DFT results

Within HSE, a Ti dopant on a Hf site in Zr3Hf2Sb3 in P6_3/mcm (sublattice concentration 1/8) is found to have a density of states N(E) averaged over approximately E_F ± 0.4 eV of 0.680 states/eV per atom.

Ag3Ni6NbTi5 in Cm (dopants close together) was studied in HSE, where its density of states N(E) averaged over approximately E_F ± 0.4 eV equals 0.579 states/eV per atom.

Within r²SCAN, the neutral Ta vacancy in Al3PtTa2 in R-3m (24 atoms per supercell) is found to have a density of states N(E) averaged over approximately E_F ± 0.4 eV of 0.451 states/eV per atom.

An In dopant on a Si site (next to 4 Ge, 5 Si, 3 Ta and 2 Ti) in Ta2Ti2Ge3Si5 in C2 (sublattice concentration 1/10) was studied in GGA-PBEsol, where its density of states N(E) averaged over approximately E_F ± 0.4 eV equals 0.294 states/eV per atom.

Within HISS, ZnCa3O in R-3m is found to have a density of states N(E) averaged over approximately E_F ± 0.4 eV of 0.383 states/eV per atom.

Within r2SCAN+SOC, an Al dopant on a Si site (site 1 of 4) in SnSi4Ge5 in R3m (sublattice concentration 1/16) is found to have a density of states N(E) averaged over approximately E_F ± 0.4 eV of 0.085 states/eV per atom.

Al2PtCo2Mo3 in Pm was studied in HLE17, where its density of states N(E) averaged over approximately E_F ± 0.4 eV equals 0.937 states/eV per atom.

A Pd dopant on a Co site (site 2 of 2) in Al4CuNiCo2 in Pmm2 (sublattice concentration 1/8) was studied in r²SCAN, where its density of states N(E) averaged over approximately E_F ± 0.4 eV equals 0.388 states/eV per atom.

Within HSE, TaIrCo4 in F-43m (remark: doubtful: the cells may be in different spin or electronic states, so their differences needn't come from the stated change) is found to have a density of states N(E) averaged over approximately E_F ± 0.4 eV of 0.412 states/eV per atom and a spin polarization ratio near the Fermi energy of -73.28 %.

A neutral Ti vacancy in TiPt2S2Se4 in P-3m1 (36-atom cell) was studied in vdW-DF2 (remark: doubtful: the average over energy may be far from the value at the Fermi level itself, and can even change the other way), where its density of states N(E) averaged over approximately E_F ± 0.4 eV equals 0.360 states/eV per atom.

Within GGA-PBEsol, a P dopant on a B site in AlB2-type MgB2 in P6/mmm (sublattice concentration 1/48) is found to have a density of states N(E) averaged over approximately E_F ± 0.4 eV of 0.217 states/eV per atom.

Within r²SCAN, Ni4In2Sn5Bi in P-42m is found to have a density of states N(E) averaged over approximately E_F ± 0.4 eV of 0.405 states/eV per atom and an energy relative to the composition-weighted average of Ni2InSn3 and Ni2InBi3 in their P42/mcm forms of 22.99 meV per atom.